* O on N's site beside O on N's site in free-standing monolayer h-BN: HSE06 (remark: depends on the cell's size; not checked against measurements) binding energy of the complex for neutral pair from neutral constituents (positive if bound) 2.20 eV